Simulation summary

Calculations on tungsten thermal ALD on the W(110) surface by alternating WO2Cl2 and CO pulses (doses: 10 Pa for 2 s then 100 Pa for 10 s, with 5 s purges) with a mean-field microkinetic model on r2SCAN+rVV10//rev-vdW-DF2 (worse than guessing on published processes) (remark: this model missed its lab check; saturation is unsure, as dense layers rebuild the surface; no growth of W; that may be false, as this functional puts deposition too far uphill) yield a net number of W atoms deposited per unit area per cycle at 100 °C of 0.00 atoms/nm² and a net number of W atoms deposited per unit area per cycle at 200 °C of 0.00 atoms/nm².